Sr2CaBr6 (C2/m) (+0.75% uniaxial strain along [001]) was studied in PET-OMAD-S+D3(BJ) (machine-learned potential), where its volume equals 32 Å³ per atom.

ordered Mg0.2Cd0.4Hg0.4Se (R3m) was studied in r2SCAN meta-GGA, where its volume equals 29 Å³ per atom.